Computed values

RPBE//r2SCAN+rVV10 gives the reaction O-H* + SiMe3(NMe2) + NH3 → O-SiMe3* + HNMe2 + NH3 (first ligand exchange) on α-cristobalite SiO2(101) with single silanols (one OH per surface Si) at 4.9 per nm² (surface cell area 1.63 nm²) (remark: r2SCAN+rVV10 missed its lab check on barriers; the saddle covers only part of the step) a ΔE‡ (largest minimum-to-saddle-point energy rise) of 1.16 eV, an ETS relative to separated reactants of 0.90 eV and a reverse barrier (largest rise from a minimum to a saddle) of 2.11 eV.